First-principles data

[r2SCAN on r2SCAN+rVV10 geometries] (101)-oriented α-cristobalite SiO2 with a single-silanol surface concentration of 4.9 × 10¹⁴ cm⁻², C atom (in C2H6AlO; bonded to 2 H, C and Al) of the adsorbed product of the step O-AlEt2* + H2O → O-AlEt(OH)* + C2H6 (earlier: AlEt3 monomer binds at O-H and loses Et as C2H6), coverage 0.61 per nm² (remark: the product may have lower forms): Bader charge of C (ground state) = -0.68 e, Bader charge of C (with the core hole, counting its charge) = -1.32 e, adsorbate's gain of Bader electrons with the core hole (which overstates the charge transfer) = 0.09
[r2SCAN on r2SCAN+rVV10 geometries] half-monolayer (2×1) phase of O in triply coordinated sites on Mo(110), C atom (in C8H10O2Ru; bonded to 2 H, C and Ru; one of 2 alike) of reacted tricarbonyl(2,3-dimethylbutadiene)ruthenium (split into C8H10O2Ru (on Mo and O) and CO (on Mo)), coverage 0.89 per nm² (remark: other products may be lower): Bader charge of C (ground state) = -0.15 e, Bader charge of C (with the core hole, counting its charge) = -1.24 e, adsorbate's gain of Bader electrons with the core hole (which overstates the charge transfer) = 0.84, range of the initial-state C 1s shifts over the like atoms (highest less lowest) = 0.30 eV
[r2SCAN on r2SCAN+rVV10 geometries] hydroxylated m-HfO2(-111) slab with 2.3 singly coordinated and 2.3 bridge-bonded OH groups per nm² of surface, C atom (in C4H12NSi; bonded to 3 H and Si; one of 2 alike) of the adsorbed product of the step O-H* + SiMe2(NMe2)2 → O-SiMe2(NMe2)* + HNMe2, coverage 0.76 per nm² (remark: the product may have lower forms): Bader charge of C (ground state) = -0.69 e, Bader charge of C (with the core hole, counting its charge) = -1.40 e, adsorbate's gain of Bader electrons with the core hole (which overstates the charge transfer) = 0.12, range of the initial-state C 1s shifts over the like atoms (highest less lowest) = 0.22 eV